Simulation summary

optB88-vdW//r2SCAN+rVV10 run on clean copper (111) surface, tricarbonyl(trimethylenemethane)ruthenium adsorbed on a full inhibitor layer of HCOOH (bound by HCOOH → CHO2* + ½ H2; 6.7 per nm²), A = 1.48 nm² per cell (remark: not checked against measurements) finished: adsorption energy of the intact molecule, negative when bound = -0.62 eV